DFT results

crystal	space group	system	method	remark	result
Rh₃InSnSe₂	R3̄m, #166	-	r2SCAN+rVV10	-	signed distance to the hull of all other phases (positive above) 2 meV atom⁻¹; cohesive energy Ec 4.64 eV per atom
TmAuMo₂O₈	Pmmn, #59	-	HSE06	4f levels left out	theoretical band-gap energy 3.94 eV
HfZr₄N(113̄) surface	C2/c, #15	-	r2SCAN	-	specific surface energy 2.01 J m-2
LiCd₂GaS₄	I4̄2m, #121	-	r2SCAN	-	E_f -1.00 eV per atom
Gd3(BO3)2F3	C2/c	-	r2SCAN	-	modulus of rigidity 56 GPa; modulus of elasticity 149 GPa
ZrRh(100) surface	Cmcm, #63	slab: large	r2SCAN	-	Ead of S using r²SCAN -3.96 eV
Ta6SnSb	Pm-3	-	r2SCAN	-	E_f -0.13 eV per atom
Sc₃RhO₆	R3̄, #148	V_O⁰, O-rich	r2SCAN	-	defect formation enthalpy ΔHf 4.44 eV
Be2Sn2AsP3	C2	B on P's site	the study of a defect (r2SCAN, against HSE06's band edges)	-	defect formation enthalpy at mid-gap EF under the growth conditions most favourable to the defect 3.11 eV; defect formation energy at mid-gap on the lowest-energy site under the most favorable growth conditions 3.11 eV
Fe₃Ir₅(221) surface	Cmmm, #65	-	RPBE	-	O adsorption energy (RPBE) 0.11 eV; ΔE_ads(CO) at the RPBE level -1.95 eV; energy of adsorption of O minus that of CO using the Hammer–Hansen–Nørskov revised PBE (RPBE) functional 2.06 eV
Bi₁₅AlZr₈O₄₀	P1, #1	-	r2SCANh	-	magnetic moment 0.00 μ_B/atom
half-Heusler TiRhSn	-	-	PBEsol	-	magnetic moment 0.00 μ_B/atom